| Compound | Symmetry | Case | Theory | Remark | Result |
|---|---|---|---|---|---|
| Cu4AuSn | C2 | - | PET-OMAD-S (machine-learned potential) | - | volume 14.0 Å³ per atom |
| Ca₄Pt₄SiGe₃ | R3 | - | r2SCAN | - | transverse speed of sound in a polycrystal 1.440 km/s; elastic Debye temperature 173.2 K |
| rubidium thallium zinc antimonide RbTlZn₂Sb₂ | P-3m1 | (11-20)-oriented surface, film thickness 6.8 Å | r2SCAN | - | surface energy 0.43 J/m² |
| magnesium platinum oxide MgPtO₃ | R3c | Cu_{Mg}, 1-in-8 replacement | PBEsol | doubtful | theoretical widest gap near the Fermi level 0.419 eV |
| Mn-Fe-Pd-Ni compound Mn₂FePdNi₈ | Amm2 | neutral Va_{Ni} (site 3 of 5), 24-site supercell, all Δμ = 0 relative to the elemental phases | r2SCAN | - | defect formation energy 2.13 eV |
| lanthanum nickel oxide LaNi₂O₄ | C2/c | K_{La}, 1-in-4 replacement | r2SCAN+rVV10 | doubtful: it includes the strain energy of another functional's geometry | substitution energy 6.52 eV |
| TbTi2Ga4 | I4/mmm | (101) surface, 4.2 Å film | PBEsol | - | mean distance to the nearest neighbour 2.600 Å; distance between the film's outermost nuclei 2.363 Å; shortest distance between two atoms 2.516 Å |
| Ti-Ir-Al compound TiIrAl₅ | P4/mmm | Ag_{Ir}, 1-in-4 replacement | PBEsol | doubtful | substitution energy 2.80 eV |
| Ta-Co-Al compound TaCo₂Al₅ | I4/mmm | (100)-oriented surface, film thickness 3.9 Å | HSE03 | - | density of states within about 0.2 eV of the Fermi level 0.390 states/eV per atom; spin polarisation near the Fermi level -34.28 %; largest spin moment on one atom 1.757 μB |
| MnSbS₂Cl | Pnma | - | sX-LDA | not the ground state | theoretical band gap 2.07 eV |
| Ti2TaGe2 | P4/mbm | neutral Ta vacancy, 30-atom cell, from the pure elements | HSE06 | doubtful: it includes the strain energy of another functional's geometry | defect formation energy 3.30 eV |
| Pd-Au-Cu compound Pd₂AuCu₂ | C2/m | (001)-oriented surface, film thickness 4.3 Å | r2SCAN | - | density of states within about 0.2 eV of the Fermi level 0.489 states/eV per atom |